First-principles data

The (001) surface of Ba3AgSn3 in Imm2 was studied in the study of adsorption in HSE06 (starting from r²SCAN+rVV10's structures) (remark: on one of two sides that nearly tie), where its adsorption energy of HCOO by HSE06 equals -2.68 eV and its adsorption energy of COOH less that of HCOO by HSE06 equals 1.413 eV.